DFT results

formula	space group	system	functional	remark	result
(10-10) surface of fluorinated wurtzite-type ZnO, 11.9 F atoms/nm²	-	top Zn atom (originally bonded to 4 F and 1 O) carrying 2 Cl (the surface has 2 F fewer), in-plane supercell area: 1.34 nm2	r²SCAN+rVV10	a state may be metastable; the surface is metastable, as it has a lower form	QTAIM charge of the Zn atom 1.31 e; total ligand charge by Bader partitioning -1.15 e; distance the Zn atom is displaced outwards 0.06 Å; length of the shortest bond between Zn and a surface atom 1.99 Å; number of surface bonds retained by the Zn atom 3
2H-molybdenum diselenide	P6₃/mmc	Zn at the Mo position	r²SCAN+rVV10	-	QTAIM charge of the Zn atom with the defect in the +1 charge state 0.77 e; QTAIM charge of the Zn atom with the defect in the -2 charge state 0.84 e
δ-phase ZnCl₂(100)	-	top Zn atom (originally bonded to 4 Cl) carrying 2 PMe3, in-plane supercell area: 1.82 nm2	r²SCAN+rVV10	a state may be metastable	QTAIM charge of the Zn atom 0.96 e; total ligand charge by Bader partitioning 0.57 e; distance the Zn atom is displaced outwards 1.43 Å; length of the shortest bond between Zn and a surface atom 2.34 Å; number of surface bonds retained by the Zn atom 3
InAs (indium arsenide)	-	Zn at the In position	r²SCAN+rVV10	-	QTAIM charge of the Zn atom with the defect in the -1 charge state 0.60 e
4H-SiC	P63mc	interstitial Zn	r²SCAN	-	QTAIM charge of the Zn atom with the defect in the +2 charge state 0.85 e; QTAIM charge of the Zn atom with the defect in the 0 charge state 0.65 e
zincblende aluminum phosphide	-	Zn at the Al position	r²SCAN	-	QTAIM charge of the Zn atom with the defect in the -1 charge state 0.67 e
ordered InAs₀.₂₅P₀.₇₅	P-43m	Zn interstitial, alloy with ordered site occupancies	r²SCAN+rVV10	-	QTAIM charge of the Zn atom with the defect in the +2 charge state 0.70 e; QTAIM charge of the Zn atom with the defect in the +1 charge state 0.47 e
alpha-tin monoxide	P4/nmm	Zn interstitial	r²SCAN+rVV10	-	QTAIM charge of the Zn atom with the defect in the +2 charge state 0.22 e